First-principles data

Task: estimate the PBEsol result for a nanosheet of Pt2 S1 Se3 (in-plane εxx = εyy = +2.4%).
Answer: E_strained − E_unstrained 13.12 meV per atom and average in-plane stress (tensile positive) 2.231 N/m

Task: estimate the PET-OMAD-S (machine-learned potential) result for Co3Ni3Sn4TeS3 (space group Cm) (-2.4% uniaxial strain along [010], other dimensions held).
Answer: E_strained − E_unstrained 4.458 meV per atom and axial stress under uniaxial loading (tensile positive) -3.898 GPa

Q: What does LDA give for Bi3 Sb1 Se3 Te3 (space group #8) (+1% (001) biaxial strain)?
A: The E_strained − E_unstrained is 1.163 meV per atom and the mean biaxial stress (tension positive) is 0.612 GPa.

Q: What does SevenNet-l3i5 (machine-learned potential) give for tetrataenite (NiFe) (-1.5% (100) biaxial strain)?
A: The E_strained − E_unstrained is 5.587 meV per atom and the mean biaxial stress (tension positive) is -5.247 GPa.

Task: estimate the PBEsol result for rutile TiO2 (uniaxially strained by +1% along [001]).
Answer: E_strained − E_unstrained 1.247 meV per atom and axial stress under uniaxial loading (tensile positive) 3.769 GPa

Task: estimate the PET-OMat-S (machine-learned potential) result for C1 Ge1 Si14 (space group #156) (+1.6% strain along [11-20], no Poisson relaxation).
Answer: E_strained − E_unstrained 2.307 meV per atom and axial stress under uniaxial loading (tensile positive) 2.425 GPa

Task: estimate the rigid-ion Morse (force field) result for O4 Si1 Zn2 (space group #122) (+2.25% shear deformation between [110] and [001]).
Answer: E_strained − E_unstrained 1.315 meV per atom and σ_shear 1.654 GPa

Task: estimate the PBEsol result for Ag1 Li1 Se1 (space group #129) (-2% (001) biaxial strain).
Answer: E_strained − E_unstrained 4.756 meV per atom and mean biaxial stress (tension positive) -2.244 GPa

Task: estimate the MACE-MPA-0 (machine-learned potential) result for δ′-NbN (+1.6% (0001) biaxial strain, out-of-plane dimension fixed).
Answer: E_strained − E_unstrained 12.57 meV per atom and mean biaxial stress (tension positive) 11.22 GPa

Task: estimate the PBE result for In2 Te3 (space group #44) (uniaxially strained by +3% along [001]).
Answer: E_strained − E_unstrained 1.764 meV per atom and axial stress under uniaxial loading (tensile positive) 0.495 GPa

Task: estimate the MACE-MPA-0 (machine-learned potential) result for Hf1 O8 Si1 Ti2 (space group #12) (-1% (001) biaxial strain).
Answer: E_strained − E_unstrained 2.243 meV per atom and mean biaxial stress (tension positive) -3.453 GPa

Q: What does PET-MAD-S 1.6 (machine-learned potential) give for Be1 C1 Ge1 Te1 (space group #24) (-1.5% (010) biaxial strain)?
A: The E_strained − E_unstrained is 3.582 meV per atom and the mean biaxial stress (tension positive) is -2.343 GPa.

Task: estimate the PET-OMAD-S+D3(BJ) (machine-learned potential) result for Ba2 S1 Te1 (space group #166) (-1.5% (0001) biaxial strain).
Answer: E_strained − E_unstrained 2.825 meV per atom and mean biaxial stress (tension positive) -0.866 GPa

Task: estimate the PET-OMat-S (machine-learned potential) result for double perovskite LiLa2RuO6 (-0.75% (100) biaxial strain) (remark: not the ground state).
Answer: E_strained − E_unstrained 0.808 meV per atom and mean biaxial stress (tension positive) -1.372 GPa

Task: estimate the PBEsol result for Bi2Al4O9 (space group Pbam) (-2.25% biaxial strain in the (001) plane, other dimensions held) (remark: doubtful).
Answer: E_strained − E_unstrained 11.63 meV per atom

Q: What does r2SCAN give for CsRbSiBrI5 (space group Imm2) (+1.6% biaxial strain in the (001) plane)?
A: The E_strained − E_unstrained is 0.821 meV per atom and the mean biaxial stress (tension positive) is 0.206 GPa.

Task: estimate the PET-OMat-S (machine-learned potential) result for Ga4 In1 P2 Sb3 (space group #160) (+0.75% (0001) biaxial strain).
Answer: E_strained − E_unstrained 1.149 meV per atom and mean biaxial stress (tension positive) 0.864 GPa

Q: What does MACE-MPA-0 (machine-learned potential) give for GeSi2 (space group C2/m) (+2.4% uniaxial strain along [100])?
A: The E_strained − E_unstrained is 4.992 meV per atom and the axial stress under uniaxial loading (tensile positive) is 3.091 GPa.

Task: estimate the r2SCAN result for a nanosheet of Hf1 S1 Se1 (in-plane εxx = εyy = +0.8%).
Answer: E_strained − E_unstrained 1.391 meV per atom and average in-plane stress (tensile positive) 0.764 N/m

Q: What does PET-OMat-S (machine-learned potential) give for As1 Li2 O12 Sb1 Sr6 (space group #148) (-1.6% (11-20) biaxial strain)?
A: The E_strained − E_unstrained is 4.126 meV per atom and the mean biaxial stress (tension positive) is -3.067 GPa.

Task: estimate the SCAN result for Ge1 Si7 (space group #215) (-2.25% (001) biaxial strain).
Answer: E_strained − E_unstrained 12.48 meV per atom and mean biaxial stress (tension positive) -4.433 GPa

Q: What does Tersoff (force field) give for Ge1 Si3 (space group #115) (+3.6% (100) biaxial strain, out-of-plane dimension fixed)?
A: The E_strained − E_unstrained is 34.48 meV per atom and the mean biaxial stress (tension positive) is 6.875 GPa.

Q: What does rigid-ion Morse (force field) give for Ge1 O6 Sn1 Zn2 (space group #146) (-1.6% (0001) biaxial strain)?
A: The E_strained − E_unstrained is 6.731 meV per atom and the mean biaxial stress (tension positive) is -6.717 GPa.

Task: estimate the LDA result for S1 Se7 W4 (space group #8) (uniaxially strained by +3% along [100]).
Answer: E_strained − E_unstrained 3.034 meV per atom and axial stress under uniaxial loading (tensile positive) 1.460 GPa